Formula	Space group	Case	Method	Remark	Change in the rigid work of separation per Ru atom (from the pure crystal's) [eV]	Peak traction (in rigid separation, estimated at r2SCAN's peak opening) [GPa]	Relative change in the peak traction (from the pure crystal's, estimated at r2SCAN's peak opening) [%]
CoSi₂	Fm-3m	cleavage along a (111) plane doped with Ru at Co sites, fluorite-type structure, 2.05 Ru per nm² (1 per 4 primitive surface cells), charge-neutral cell, cleaved between atomic planes 1.53 Å apart, Si-terminated on both sides	RPBE on rescaled r²SCAN geometries	not checked against measurements	-0.32	24.3	-3.5